rev-vdW-DF2//r2SCAN+rVV10 predicts that the reaction N-H* + Ta(NMe2)5 → N-Ta(NMe2)4* + HNMe2 (first ligand exchange) on TiN(111), with a full layer of NH in the places of the next N (0.93 nm² cell) (remark: not checked against measurements; includes a rearrangement after desorption) has an energy required to desorb the gaseous product of -0.88 eV.

r2SCAN+rVV10 gives the etch step *W + *OH + HF(g) → *W-F + H2O(g) (HF turning OH into H2O; once the site has reacted with 1 HF) on clean (001) facet of m-WO3 (1.08 nm² cell) (remark: not checked against measurements; a better way to the gas may need less) an E_des(product) of 2.24 eV.

r2SCAN+rVV10 predicts that the etch step (*N)2SiF2 + HF(g) + HF(g) → (*N)SiF3 + *NH + HF(g) (HF breaking the Si-N back bond, with a second HF as the proton's relay; once the site has reacted with 1 HF) on NH2/NH-terminated a-Si3N4 (4.3 NH2 nm⁻², 4.3 NH nm⁻²) (at the Si that starts bonded to F at 1.59, F at 1.60, N at 1.71 and N at 1.73 Å, whose 1.71 Å bond breaks, 1.16 nm² cell) (remark: not checked against measurements; a better way to the gas may need less; its edge-sharing tetrahedra may be unusually reactive; one patch of a glass that a learned potential made; one site of one small amorphous model; the surface is metastable, as it has a lower form) has an E_des of the gaseous product of 0.52 eV.

rev-vdW-DF2//r2SCAN+rVV10 predicts that the etch step (*O)3SiF + HF(g) + HF(g) → (*O)2SiF2 + *OH + HF(g) (HF breaking the Si-O back bond, with a second HF as the proton's relay) on α-quartz SiO2(10-10) with 7.6 vicinal silanols per nm² (1.31 nm² cell) (remark: not checked against measurements; a better way to the gas may need less; the reference surface relaxed to a lower form) has an E_des of the gaseous product of 0.27 eV.

rev-vdW-DF2//r2SCAN+rVV10 predicts that the reaction CH3* + H* → CH4(g) (recombinative desorption) at facing atoms of two dimer rows (Ge-CH3 and Ge-H) on Si(001)-(2×1), bare except at the reaction site (2.36 nm² cell) (remark: not checked against measurements; a bare dimer is flat rather than buckled in some state; a state with two lone dangling bonds may have a lower, spin-polarized form; includes a rearrangement after desorption; its electronic state is in doubt) has an energy required to desorb the gaseous product of -0.67 eV.

rev-vdW-DF2//r2SCAN+rVV10 predicts that the etch step *RuI + *I → RuI2(g) (the Ru is an adatom, and takes I from the terrace) on Ru(0001) at a terrace loading of 1.0 I/nm² (1.01 nm² cell) (remark: not checked against measurements; its electronic state is in doubt; the open-shell product is less sure) has an E_des(product) of 6.24 eV.

RPBE//r2SCAN+rVV10 predicts that the etch step *OH + *OH → *O + H2O(g) (H2O forming from OH and a neighbouring OH; once the site has reacted with 2 HBr) on clean (001) facet of m-ZrO2 (1.07 nm² cell) (remark: not checked against measurements; the product is barely a minimum; the surface is metastable, as it has a lower form) has an E_des(product) of 0.49 eV.

HSE06-D3(BJ)//r2SCAN+rVV10 predicts that the reaction Si-H* + InMe2(dmp) → Si-InMe(dmp)* + CH4 (ligand exchange on a hydrogen-ended surface; dmp = 3-dimethylaminopropyl) on Si(100)-(2×1), with one H on each dimer atom (1.18 nm² cell) (remark: not checked against measurements; includes a rearrangement after desorption) has a ΔE_des (gaseous product) of -0.11 eV.